Simulation summary

1. IrTiF5 in Cm: r2SCAN+U D_calc 4.53 g/cm3